First-principles data

AlGeTe3 (P-31m, no. 162), at the lattice parameters of AlSiTe3 / HSE06 hybrid DFT / calculated band gap 1.5 eV
Mg2NiPd (Fm-3m, no. 225), at the lattice parameters of Mg2NiCu / HSE06 hybrid DFT / calculated band gap 0.0 eV
TiTa2NbC2 (Pm, no. 6) / DFT-LDA / calculated band gap 0.0 eV
ScAu4Zn (P-1, no. 2) / DFT (PBEsol) / calculated band gap 0.0 eV
CsLaPbF6 (P3) / HSE06 hybrid DFT / calculated band gap 6.7 eV
silicon carbide (P42/mnm, no. 136) / WC / calculated band gap 2.0 eV; vs experimental value: SiC (2H, P63mc): band gap = 3.3 eV
AuCuIn2Te4 (I-4, no. 82) / HSE06 hybrid DFT / calculated band gap 0.6 eV
Ru3IrNi2 (P3m1, no. 156) / HSE06 hybrid DFT / calculated band gap 0.0 eV